In the lab, undoped ZnS (2H, P63mc) shows a band gap of 3.91 eV (2 K, gap at Gamma). When Ga on the Zn site (Ga_Zn) in wurtzite ZnS (25% Ga substitution) is calculated with PW91, the calculated largest E_g near the Fermi energy is 1.010 eV and the calculated energy gap between occupied and unoccupied states is 0.000 eV.

When monoclinic TaAsP (Cm) is calculated with PBEsol, the formation enthalpy is -0.63 eV atom⁻¹.

We ran PBEsol on Hf substituting for Zr in Zr2CSe (R-3m) (1 in 14) and found that its lattice parameter a is 3.449 angstrom, its lattice parameter c is 18.74 angstrom, its average distance from the dopant site to its 3 nearest neighbors is 2.288 angstrom and its ΔV_atom/V_atom is -0.147 %.

When monoclinic ordered Hf₀.₅Zr₀.₅Ge₀.₅Si₁.₅N₄ (Pm) is calculated with PBEsol, the average distance between Ge and its 4 nearest neighbours is 1.857 angstrom and the average distance between Zr and its 4 nearest neighbours is 2.005 angstrom.

We ran revPBE on the (11-20) surface of HfWN2 (P-6m2) (7.3 Å film) and found that its E_vac − E_F is 3.74 eV.

In the lab, CdS (phase not stated) shows an ionisation energy of 6.7 eV (single crystal, (110) face, 1x1 surface). We ran PBE on the (110) surface of zinc-blende CdS (F-43m) (16.8 Å film) and found that its ionization energy is 6.00 eV.

We ran LAK on a neutral O interstitial (Oᵢ) in rutile CrO₂ (P4₂/mnm) (24-atom host supercell) and found that its N(E) within ~0.4 eV of E_F is 0.252 states/eV per atom, its electron spin polarization in an energy window around E_F is 100 %, its net spin magnetization integrated over the cell is 16 μB and its highest spin moment of any atom is 2.415 μB.

We ran PBEsol+D3(BJ) on Zn2Hg2S3Se (Pmm2) (remark: doubtful: it includes the strain energy of another functional's geometry) and found that its formation enthalpy is -0.47 eV atom⁻¹.

When a neutral Si vacancy (V_Si) (site 2 of 3) in monoclinic ordered Ge₁.₅Si₁.₅N₄ (Pm) (supercell size: 42 atoms, reference: pure elements) is calculated with WC (remark: doubtful: it includes the strain energy of another functional's geometry), the E_f is 11.21 eV.

We ran PBE on a neutral O vacancy (Vac_O) (site 1 of 3) in orthorhombic Ta₃VO₈ (Cmmm) (supercell size: 24 atoms, reference: pure elements) and found that its E_f is 5.74 eV.

When the (010) surface of HfZrTiN3 (Imm2) (9.0 Å film) is calculated with PBE (remark: doubtful), the N(E) within ~0.2 eV of E_F is 0.459 states/eV per atom.

When the (001) surface of MnFe2Ni3 (P2/m) (12.2 Å film) is calculated with LDA, the N(E) within ~0.2 eV of E_F is 1.199 states/eV per atom, the electron spin polarization in an energy window around E_F is -6.06 % and the highest spin moment of any atom is 2.803 μB.

When the (100) face of orthorhombic ordered In₀.₆Ga₀.₄As (Imm2) (4.2 Å thin film) is calculated with PBEsol, the ionization energy is 5.19 eV.

When a sheet of rhombohedral GeSb₂S₂Te₂ (R3m) (1 layer thick) is calculated with rev-vdW-DF2, the formation enthalpy is -0.12 eV atom⁻¹.

We ran r2SCAN on the (001) face of rock salt AlN (8.1 Å thin film) and found that its avg. NN distance r_NN is 2.006 angstrom, its extent of the slab's atomic coordinates along the surface normal is 6.141 angstrom and its shortest interatomic contact is 1.994 angstrom.

When the (112̄0) face of ferroelectric LiNbO₃ (7.6 Å thin film) is calculated with PBE (remark: doubtful: it includes the strain energy of another functional's geometry), the specific surface energy is 1.03 J/m2.

We ran PBE+D3 on C14 Laves phase KAu₂ and found that its N(E) within ~0.4 eV of E_F is 0.245 states/eV per atom.

We ran SevenNet-l3i5 (machine-learned potential) on monoclinic Co₂NiSn₂S₂ (C2/m) and found that its polycrystalline transverse sound velocity is 2.033 km/s and its Debye temperature (elastic) is 269.3 K.

When a neutral O vacancy (V_O) (site 4 of 8) in monoclinic HfZr₂GeO₈ (Pm) (supercell size: 24 atoms, reference: pure elements) is calculated with MACE-MPA-0 (machine-learned potential), the E_f is 3.68 eV.

We ran r2SCAN on a sheet of 3R-NbS₂ (1 layer thick) (remark: doubtful: it includes the strain energy of another functional's geometry) and found that its formation enthalpy is -1.14 eV atom⁻¹.

In the lab, Al2O3 (phase not stated) shows a formation enthalpy of -1670 kJ/mol, or -3.462 eV/atom (298 K). When rhombohedral Al₂O₃ (R3̄) is calculated with SevenNet-l3i5 (machine-learned potential), the formation enthalpy is -2.95 eV atom⁻¹.

When rhombohedral ordered Na₀.₅Li₀.₅BiO₃ (R32) is calculated with r2SCAN (remark: doubtful), the harmonic mean of the directional hole effective masses is 4.273 m0.

We ran PET-OMat-S (machine-learned potential) on orthorhombic TiNbO₄ (Cmmm) and found that its average volume per atom is 11.5 Å³/atom.

We ran LDA on a (0001) film of Ti3Pb (about 10 Å thick, with Sn for the outermost Pb) and found that its magnetic moment per atom is 0.12 Bohr magnetons per atom.